Computed values

Crystal	Symmetry	Case	Theory	Remark	Result
GaLaCaSi	Amm2, No. 38	-	r2SCAN	-	lattice constant a 4.094 Å; lattice constant b 4.557 Å; lattice constant c 11.15 Å; density 4.418 g/cm³; mean distance to the nearest neighbour 2.860 Å
MoWZr2S8	P3m1	-	r2SCAN+D3(BJ)	-	density of states within about 0.4 eV of the Fermi level 0.226 states/eV per atom
IrPd₄RuSi₃	Amm2, No. 38	-	PBEsol	without LO-TO splitting	highest zone-center phonon 414 cm⁻¹
ScCsSe₂	Immm, No. 71	at 8 gigapascals	HSE06	-	computed band gap 2.1 eV
Sn₃Pd	Pmmn, No. 59	under biaxial strain of -1% in the (001) plane	r2SCAN	-	longest distance from Pd to its first shell of neighbours 2.800 Å; strain normal to the (001) plane 1.092 %
CoRh6Ni	I4/mmm	on the lattice of CoRh6Pt	HSE06	doubtful	magnetic moment 0.3 μB per atom
CoAu₂MgC	P4/mmm, No. 123	lattice fixed to that of MgRh₂CoC	r2SCAN	-	magnetic moment 0.3 μB per atom
C₄H₃Cl₂NS	P2₁/c, No. 14	at 3 gigapascals	r2SCAN+D3(BJ)	-	hole mass (harmonic mean over directions) 1.827 m_e
Cd2SeTe	P4/nmm	-	MACE-MPA-0 (machine-learned potential)	doubtful: it includes the strain energy of another functional's geometry	formation energy -0.4 eV per atom
VNb₂TaO₁₀	Cm, No. 8	at 8 gigapascals	B3LYP	-	computed band gap 3.2 eV
AlAgS₂O₈	C2/m, No. 12	-	r2SCAN	-	density 3.772 g/cm³; mean distance to the nearest neighbour 1.576 Å; lattice constant a 7.908 Å; lattice constant b 5.039 Å; lattice constant c 7.225 Å; β of the conventional cell 90.92 °
In₅Ru₆P	Immm, No. 71	lattice fixed to that of Ru₆Al₅P	HSE06	-	computed band gap 0.0 eV